non-crystalline Ga-Zn oxide of metal composition Ga:Zn = 5:1, O atom (bonded to 3 Ga; 2.07 Å from the defect) at an O vacancy (charge 0; the missing O was bonded to 3 Ga; nearest metals Ga at 1.5 Å, Ga at 1.6 Å, Ga at 2.3 Å, Ga at 3.4 Å and Ga at 3.4 Å) | LAK on r2SCAN geometries (remark: such values missed their lab check; a learned potential made the glass) | C_Q(¹⁷O): 5.39 MHz
an extra O atom in amorphous Ti38B25N37, in one cell, at the most stable site, with nearby atoms Ti 1.93, Ti 2.04, Ti 2.08 Å away, without zero-point energy | RPBE on rescaled r2SCAN geometries (remark: not checked against measurements; a most stable site has a host atom moved to another place, and a lower one may have been missed; a learned potential made the glass) | solution energy per atom at the most stable site relative to triplet O<sub>2</sub> gas: -4.17 eV
bare AlN(10-10) surface, ordered monolayer of the carboxylic acid C12H24O3 (R-COOH → RCOO* + H*, R = 11-hydroxyundecyl, H* on a surface anion) | optB88-vdW on rev-vdW-DF2 geometries (remark: this kind of calculation missed its lab check) | surface coverage that minimizes the energy per molecule (out of 2.59, 3.24 and 4.32): 3.24 molecules/nm²
VN in P-6m2, Si migration by the vacancy mechanism, on V's site, paired with a vacancy of V | PBEsol on r2SCAN geometries (remark: not checked against measurements; a structure wasn't relaxed in its final electronic state) | vacancy–solute binding energy, positive for attraction: 0.55 eV
amorphous InGaZnO4 (cooled at 3 K/ps), O atom (bonded to 1 Ga and 2 Zn; to 2 Ga and 2 Zn without the defect; 3.71 Å from the defect) at an O vacancy holding two H (charge +2; as one H on metal and a hydroxyl; the missing O was bonded to 2 In and 2 Zn; nearest metals In at 2.1 Å, In at 2.1 Å, Zn at 2.2 Å, Zn at 2.5 Å and Ga at 3.4 Å) | DFT (r2SCAN) (remark: such values missed their lab check; a learned potential made the glass) | C_Q(¹⁷O): 4.65 MHz | η (EFG): 0.37
intermetallic Al<sub>3</sub>Sc in Pm-3m, no. 221, Br interstitial, kick-out geometry (lowest energy), Br in the Al site with the ejected Al nearby, neighbours of Br: 9 Al, 4 Sc, host Al moved off lattice positions, Br<sub>2</sub>(g) reference | RPBE on rescaled r2SCAN geometries (remark: not checked against measurements) | dissolution energy neglecting zero-point vibrations: 4.20 eV | dissolution energy with r2SCAN zero-point correction: 4.21 eV
SiO<sub>2</sub> on the polar planes of GaN, O atom (bonded to 2 Si at 1.56 to 1.66 Å with an angle of 168°; 2.4 Å from the defect's centre; 3.2 Å into the amorphous SiO2 from the interface at the Ga face (0001) of GaN) at an O vacancy (charge +2; 2.5 Å into the amorphous SiO2 from the interface at the Ga face (0001) of GaN) in a stack | r2SCAN ΔSCF on HSE06 geometries (remark: atoms' shifts narrowly missed their lab check; one small model of the interface; a bond of the stack has broken; this charge may be bound only by the small cell) | E<sub>B</sub>(O 1s, with defect) − E<sub>B</sub>(O 1s, same atom without defect): 2.30 eV
4H-SiC in P6<sub>3</sub>mc, no. 186, substitutional Al on the Si site adjacent to a missing C atom, ground-state configuration in each charge state | DFT (r2SCAN) (remark: the spin is unsure; not checked against measurements) | lowest principal value of the defect elastic dipole, q = -1, Fermi energy at the valence-band maximum (expansion positive): -10.6 eV | middle principal elastic dipole moment at charge -1, Fermi level at VBM (sign convention: positive expands the crystal): -4.1 eV | largest principal value of the elastic dipole tensor in charge state -1 with the Fermi level at the VBM (positive for lattice expansion): 18.8 eV
bulk BP (F-43m) in which Be substitutes for 3.12% of the B (N_Be = 1.3×10²¹ cm⁻³), neutral dopants arranged periodically, fixed undoped r2SCAN cell, without spin-orbit interaction | HSE06 on r2SCAN geometries (remark: not checked against measurements) | E<sub>F</sub> depth below E<sub>V</sub> (undoped host in the RBA, same hole density p): 0.357 eV | DOS(E<sub>F</sub>) of the pristine host under equivalent rigid-band hole doping: 5.8e+21 per eV per cm³
monoclinic HfO<sub>2</sub> in P2<sub>1</sub>/c, no. 14, missing O atom adjacent to the H interstitial, O site, CN = 3 (Hf), d<sub>avg</sub> = 2.08 Å, M = 0 μB (q = +1), 1 μB (q = 0) | HISS + one-dimensional multiphonon theory with HSE06 coupling (remark: one charge is never the lowest (negative U); from an extrapolated curve; other routes probably dominate; near or past the s-wave limit, so it only shows fast capture; such values missed their lab check badly, and real capture can be far faster) | electron trapping cross-section at 300 K, direct multiphonon mechanism, trap charge +1 before capture: 1.2e-14 cm²
Si vacancy with added 4 H near the interface of Si<sub>4</sub>O<sub>5</sub>N<sub>2</sub> on Si(001), 1.0 angstroms inside the silicon from interface 1 | hybrid DFT (HSE06) (remark: one site in one model; not checked against measurements) | passivation energy relative to H<sub>2</sub> molecules (negative if exothermic) with the Fermi level at Si midgap: -2.65 eV
amorphous In-Ga-Zn-O (In:Ga:Zn = 1:4:1), O atom (neighbours Ga at 1.89 Å (which has 5 O), Ga at 1.97 Å (5 O), Zn at 2.03 Å (4 O), In at 2.29 Å (5 O); 3.65 Å from the defect) at interstitial H (charge -1; as H on metal; nearest metals Ga at 1.8 Å, In at 1.9 Å, Ga at 2.2 Å, Ga at 3.2 Å and Ga at 3.3 Å) | LAK ΔSCF on r2SCAN geometries (remark: not checked against measurements; a learned potential made the glass; usually not the lowest form at this charge; includes a lasting rearrangement of the glass; without the cell's charged background, about 0.2 eV higher per unit of positive charge) | XPS chemical shift ΔE<sub>b</sub> of the O 1s level relative to its mean in the defect-free film: -0.72 eV
amorphous form of Ga<sub>2</sub>O<sub>3</sub>, Ga atom (bonded to 4 O; 3.41 Å from the defect) at an O vacancy (charge 0; the missing O was bonded to 3 Ga; nearest metals Ga at 1.4 Å, Ga at 1.5 Å, Ga at 2.8 Å, Ga at 3.2 Å and Ga at 3.3 Å) | HSE06 on r2SCAN geometries (remark: such values missed their lab check; a learned potential made the glass) | ⁷¹Ga QCC (C_Q): 10.9 MHz
the transition state of the gas-phase oxidative addition Ir(hfac)(CO)2 + Si2H6 → Ir(SiH3)2(hfac)(CO)2, singlet path; hfac: hexafluoroacetylacetonate | ωB97X-D3(BJ) | length of the breaking Si–Si bond: 2.45 Å | Mayer bond order of the breaking Si-Si bond: 0.85 | d(Ir-Si), shorter forming bond: 2.63 Å | Mayer bond index of the shorter forming Ir–Si bond: 0.33 | Ir-Si bond distance, longer forming bond: 2.87 Å | Ir–Si Mayer BO, longer forming bond: 0.17
regular O atom near the interface of SiO<sub>2</sub> on Si(110), 0.7 Å into the amorphous SiO2 from interface 1, total charge +1, reaction: H in a bond of the channel → H on the interface's O | HISS (remark: one path at one site in one model; the reactants have a lower arrangement; not checked against measurements) | E<sub>a</sub>,fwd: 1.58 eV | reaction energy, ΔE: -0.05 eV
the gas-phase protolysis Pt(CH3)2(cod) + CH3CH(CH3)OH → Pt(CH3CH(CH3)O)(CH3)(cod) + CH4, cod: 1,5-cyclooctadiene | ωB97X-D3(BJ) | r(Pt–C) of the reacting bond in the first reactant: 2.06 Å | Mayer bond index for the Pt-C bond that reacts in the first reactant: 0.93 | atomic charge of Pt in the first reactant from Hirshfeld population analysis: 0.36 e | second reactant's reacting H–O bond length: 0.96 Å | Mayer bond order of the reacting H-O bond in the second reactant: 0.98